## Ba3HfSn2O9 in P4/mmm, tetragonal
PBEsol results
enthalpy of formation: -2.74 eV/atom

## HfPtS4 in P2/m
r2SCAN+D3(BJ) results
enthalpy of formation: -1.11 eV/atom

## Mg2Cd2CaZnS6 in Cm, monoclinic
PBEsol results
enthalpy of formation: -1.12 eV/atom

## YNbO4 in P4/nbm, tetragonal
PBEsol results
enthalpy of formation: -3.29 eV/atom